Calculated properties

| Crystal | Space group | Case | Functional | Result |
|---|---|---|---|---|
| PdKRbBr$_{4}$ | Pmmm | neutral K on the Rb site, supercell of 28 atoms | HSE06 | calculated highest occupied to lowest unoccupied eigenvalue gap 2.637 eV |
| VTi₃C₃N | No. 160 | arsenic substitutional on nitrogen (As_N), 1-in-4 replacement | HSE06 | ΔE_sub 5.16 eV |
| Cu₂HgSiS₂Se₂(110) surface | No. 42 | d_slab = 13.9 Å | PBEsol | ionization energy 5.46 eV |
| Ba₅SnGe₂ | No. 69 | calcium substitutional on barium (Ca_Ba) (14-fold site), 1-in-20 replacement | r2SCAN+D3(BJ)-ATM | ΔE_sub 0.02 eV |
| Pd₂Co₂Ni₂SiGe₂ | No. 6 | - | PBEsol | enthalpy of formation -0.40 eV atom⁻¹ |
| Cd5Zn3S3Se5 | P3m1 | - | HSE06 | calculated width of the largest electronic gap close to E_F 1.536 eV; calculated highest occupied to lowest unoccupied eigenvalue gap 1.536 eV |
| La₂Pd₃AuSb₄ | No. 21 | arsenic substitutional on antimony (As_Sb) (site 2 of 3), 1-in-12 replacement | r2SCAN+SOC | density of states within about 0.4 eV of the Fermi energy 0.359 states/eV per atom |
| D019 Ti₃In | - | - | LDA | density of states within about 0.2 eV of the Fermi energy 0.987 states/eV per atom |
| BeCdSe2 | Pmn21 | Mg substituting for Be, 1 in 8 | r2SCAN | calculated width of the largest electronic gap close to E_F 1.927 eV; calculated highest occupied to lowest unoccupied eigenvalue gap 1.927 eV |
| Zr₄RuAlC₂(11-20) surface | No. 187 | d_slab = 6.5 Å | LDA | work function φ 2.90 eV |
| ZrTiCu(100) surface | No. 129 | d_slab = 4.6 Å | HSE06 | calculated band gap 0.00 eV |
| CoNi₅Cu₄(110) surface | No. 123 | d_slab = 5.2 Å | PBEsol | density of states within about 0.2 eV of the Fermi energy 1.363 states/eV per atom; maximum site-projected spin moment 1.914 μ_B |